| crystal | symmetry | theory | result |
|---|---|---|---|
| Rb2KTmF6 (rubidium potassium thulium fluoride) | #12 | r2SCAN | conduction-band effective mass 3° off the bc-plane normal 0.52 m_e; electron m* (∥ b) 0.54 m_e; electron effective mass at 3° from the c axis 0.56 m_e |
| ordered RaSe0.5S0.5 | #166 | r2SCAN+rVV10 | in-plane electron effective mass m*ab 0.44 m_e; effective mass of electrons along the crystallographic c axis 0.45 m_e |
| MgMnCrS4 (magnesium manganese chromium sulfide) | #15 | r2SCAN | me* at 9° from the ab-plane normal 0.22 m_e; electron m* (∥ b) 0.75 m_e; me* (9° from [100]) 0.90 m_e |
| K2PtC2 (potassium platinum carbide) | #164 | r2SCAN | in-plane electron effective mass m*ab 0.77 m_e; effective mass of electrons along the crystallographic c axis 0.13 m_e |
| Li2UAt6 | #162 | r2SCAN+rVV10 | in-plane electron effective mass m*ab 7.5 m_e; effective mass of electrons along the crystallographic c axis 16 m_e |
| Rb3LaU2Se6 (rubidium lanthanum uranium selenide) | #12 | r2SCAN+rVV10 | electron m* (∥ b) 0.33 m_e; conduction-band effective mass along a 0.34 m_e; me* (⊥ ab) 0.71 m_e |
| Fr2VI5 (francium vanadium iodide) | #42 | r2SCAN+U+rVV10 | conduction-band effective mass along a 23 m_e |
| Rb2BrClF8 | #71 | r2SCAN | effective mass of electrons along the crystallographic c axis 8.9 m_e; electron m* (∥ b) 10 m_e; conduction-band effective mass along a 13 m_e |
| FrLaMnSe3 (francium lanthanum manganese selenide) | #63 | r2SCAN+rVV10 | effective mass of electrons along the crystallographic c axis 1.3 m_e; conduction-band effective mass along a 3.3 m_e; electron m* (∥ b) 17 m_e |
| PaGeMoO6 | #163 | r2SCAN+U | in-plane electron effective mass m*ab 37 m_e |
| K2TiSb2Se6 | #12 | r2SCAN+rVV10 | conduction-band effective mass along a 1.6 m_e; electron m* (∥ b) 2.3 m_e |
| Ba3Mn2HfO9 (barium manganese hafnium oxide) | #194 | r2SCAN+U | in-plane electron effective mass m*ab 44 m_e; effective mass of electrons along the crystallographic c axis 29 m_e |
| Cu2Ge3Te4 | #12 | r2SCAN+rVV10 | me* (⊥ bc) 0.099 m_e; electron m* (∥ b) 0.22 m_e; effective mass of electrons along the crystallographic c axis 0.69 m_e |
| CaPdF4 | I-4m2 | r2SCAN | in-plane electron effective mass m*ab 1.6 m_e; effective mass of electrons along the crystallographic c axis 8.4 m_e |
| RbTlAu2S2 (rubidium thallium gold sulfide) | #38 | r2SCAN+rVV10 | effective mass of electrons along the crystallographic c axis 0.27 m_e; conduction-band effective mass along a 0.72 m_e; electron m* (∥ b) 1.5 m_e |
| Nb3Sb3O13 | Cm | r2SCAN | electron effective mass at 12° from the c axis 2.2 m_e; conduction-band effective mass 12° off the bc-plane normal 2.4 m_e; electron m* (∥ b) 4.3 m_e |
| LiBaHoS3 | Cmcm | r2SCAN | conduction-band effective mass along a 0.31 m_e; electron m* (∥ b) 0.59 m_e; effective mass of electrons along the crystallographic c axis 0.81 m_e |
| ordered CsI0.2Br0.8 | #71 | r2SCAN+rVV10 | electron m* (∥ b) 0.38 m_e; effective mass of electrons along the crystallographic c axis 0.38 m_e; conduction-band effective mass along a 0.39 m_e |
| K3Dy3US8 (potassium dysprosium uranium sulfide) | #166 | r2SCAN+rVV10 | in-plane electron effective mass m*ab 7.2 m_e |
| Ti8O13 (titanium oxide) | #148 | r2SCAN+U | in-plane electron effective mass m*ab 9.9 m_e; effective mass of electrons along the crystallographic c axis 22 m_e |
| RbAg2AuS2 | C2/m | r2SCAN+rVV10 | conduction-band effective mass 11° off the bc-plane normal 0.35 m_e; electron mass transverse to that direction 0.57 m_e |
| CsPuGeTe3 | #11 | r2SCAN+rVV10 | electron m* (∥ b) 0.31 m_e; me* (6° from [100]) 3.1 m_e; me* at 6° from the ab-plane normal 22 m_e |
| C4H16In2N2S7Sb2 | C2/c | r2SCAN+rVV10 | electron effective mass at 15° from the c axis 1.1 m_e; electron m* (∥ b) 1.9 m_e; conduction-band effective mass 15° off the bc-plane normal 3.6 m_e |
| BaSm2O4 | Pnma | r2SCAN | electron m* (∥ b) 0.45 m_e; effective mass of electrons along the crystallographic c axis 0.83 m_e; conduction-band effective mass along a 1.1 m_e |
| CsSrCuF6 | Imma | r2SCAN | conduction-band effective mass along a 1.7 m_e |
| YAc(CN2)3 | R3 | r2SCAN | in-plane electron effective mass m*ab 2.4 m_e; effective mass of electrons along the crystallographic c axis 0.84 m_e |
| KHC4O4Cl2 | #1 | r2SCAN | me* (6° from [100]) 2.2 m_e; electron effective mass at 16° from the b axis 8.7 m_e; me* at 16° from the ab-plane normal 40 m_e |
| Mn2GeO4 | Imma | r2SCAN+U | electron m* (∥ b) 0.34 m_e; effective mass of electrons along the crystallographic c axis 0.36 m_e; conduction-band effective mass along a 0.38 m_e |
| byströmite (magnesium antimonate) | - | r2SCAN | in-plane electron effective mass m*ab 0.33 m_e; effective mass of electrons along the crystallographic c axis 0.29 m_e |
| Cs3AsTe3 | #12 | r2SCAN+rVV10 | electron effective mass me* at 19° to [101] 1.3 m_e; electron effective mass at 21° from the c axis 2.3 m_e; electron m* (∥ b) 5.6 m_e |
| KPdPaTe3 (potassium palladium protactinium telluride) | #63 | r2SCAN+rVV10 | conduction-band effective mass along a 5.9 m_e |
| PbGd2F8 (lead gadolinium fluoride) | #12 | r2SCAN | electron effective mass at 12° from the c axis 10 m_e; electron m* (∥ b) 30 m_e |